[hybrid DFT (HSE06)] K₄TlInCl₆ in C2/m, #12, biaxial ε_∥ = +1.5%, (010) plane: longest Cl bond length in the first coordination shell = 3.253 Å, perpendicular strain ε_⊥ along the (010) normal = -1.268 %
[hybrid DFT (HSE06)] CaAgAs in P6₃mc, #186: calculated bandgap energy = 0.5 eV